First-principles data

[B3LYP-D4/C-PCM with 12 explicit outer waters] [Ga(H2PO2)(H2O)5]2+ in water, octahedral, singlet, ligand bound by 1 O; ligand, in any protonation state: hypophosphite: average Ga–O bond distance to the ligand = 1.948 Å, mean Ga–O(water) bond distance = 2.007 Å, H-bond count with outer waters (solute as donor) = 9, H-bond count with outer waters (solute as acceptor) = 3
[B3LYP-D4/C-PCM with 12 explicit outer waters] [Ga(SO3)(H2O)5]⁺ in aqueous solution, octahedral, singlet, ligand bound by 1 O; ligand, in any protonation state: sulfite: average Ga–O bond distance to the ligand = 1.970 Å, mean Ga–O(water) bond distance = 2.010 Å, H-bond count with outer waters (solute as donor) = 8, H-bond count with outer waters (solute as acceptor) = 4